DFT results

Within DFT (r2SCAN), monoclinic VTiHf₂Se₈ (space group Pm, #6) is found to have a net magnetization of 0.1 μ_B/atom. monoclinic Sn₃VS₈ (space group P2/m, #10) (+1.5% strain applied along the [100] axis) was studied in r2SCAN+rVV10, where its net magnetization equals 0.1 μ_B/atom. tetragonal TaTiPb₂O₆ (space group P4/mmm, #123) (+1.6% strain applied along the [110] axis) was studied in SCAN (remark: doubtful), where its net magnetization equals 0.1 μ_B/atom. Within revTPSS, CuTlF4 (space group R-3m) is found to have a net magnetization of 0.1 μ_B/atom. A sheet of Cr₂I₂ClBr₃ (biaxial in-plane strain ε = +1%) was studied in hybrid DFT (HSE06), where its net magnetization equals 0.8 μ_B/atom. Within DFT (r2SCAN), triclinic SnCoAs₆O₁₈ (space group P1, #1) is found to have a net magnetization of 0.1 μ_B/atom. orthorhombic FeVCoSi₂ (space group Pbcm, #57) was studied in DFT (PBE), where its net magnetization equals 0.4 μ_B/atom. trigonal AlFe₆Zr₄Sb (space group P-3m1, #164) (in the ferromagnetic phase) was studied in DFT (LDA), where its net magnetization equals 0.6 μ_B/atom. Within DFT (PBE), Mn2AsCl (space group P4mm) (+1.2% biaxial strain in the (001) plane) is found to have a net magnetization of 0.0 μ_B/atom. tetragonal AgHoSe₂ (space group I4₁/amd, #141) was studied in RPBE+D3+U, where its net magnetization equals 0.9 μ_B/atom. Ti4CoNiCu2 (space group P4mm) (+2.4% biaxial strain in the (110) plane) was studied in DFT (r2SCAN), where its net magnetization equals 0.2 μ_B/atom. cubic cobalt metal (Co) (space group Fm-3m, #225) (+2.4% (001) biaxial strain) was studied in DFT (r2SCAN), where its net magnetization equals 1.9 μ_B/atom. Experimentally, unstrained Co (fcc, Fm-3m) has a saturation moment per atom of 1.739 μB. Within DFT (PBEsol), LiMgZnMn3O8 (space group R3m) is found to have a net magnetization of 0.6 μ_B/atom. Within DFT (PBEsol), B2 CoFe (space group Pm-3m) (-2% uniaxial strain along [110]) is found to have a net magnetization of 2.2 μ_B/atom. In the lab, unstrained CoFe (Pm-3m) shows a saturation moment per atom of 2.4 μB (nearly complete atomic order). orthorhombic Al₃Mn₄Sc₂C₃ (space group Cmcm, #63) was studied in DFT (PBE), where its net magnetization equals 0.0 μ_B/atom. fcc elemental iron was studied in DFT (r2SCAN) (remark: not the ground state), where its net magnetization equals 2.8 μ_B/atom. Measurements on Fe (fcc, Fm-3m) find a saturation moment per atom of 2.5 μB (film, metastable fcc, epitaxial, high-spin, lattice constant 3.65 A). Within PBE+U, orthorhombic Cr₃NaF₁₀ (space group Fdd2, #43) is found to have a net magnetization of 0.2 μ_B/atom. orthorhombic V₄TiPb₅O₁₅ (space group Cmm2, #35) was studied in PBE+U, where its net magnetization equals 0.0 μ_B/atom. Within DFT (LDA), high-temperature hexagonal CsCuCl3 (space group P63/mmc) is found to have a net magnetization of 0.2 μ_B/atom. Within DFT (r2SCAN), orthorhombic TaTiO₄ (space group Cmmm, #65) is found to have a net magnetization of 0.1 μ_B/atom. Within DFT (PBEsol), MnB2 (space group P6/mmm) (-3% biaxial strain in the (0001) plane) is found to have a net magnetization of 0.0 μ_B/atom. In experiments on unstrained MnB2 (AlB2 type, P6/mmm), the saturation moment per atom is 0.0833 μB (bulk magnetic measurements). CrAl3 (space group Pm-3m) (on the lattice of CrIr3) was studied in DFT (PBEsol), where its net magnetization equals 0.6 μ_B/atom. orthorhombic PtCoFe₂ (space group Cmcm, #63) (+4.5% shear, axes [010] and [100]) was studied in WC, where its net magnetization equals 1.8 μ_B/atom. orthorhombic MnLu₂Sr₂O₆ (space group Cmce, #64) was studied in PBE+U, where its net magnetization equals 0.4 μ_B/atom.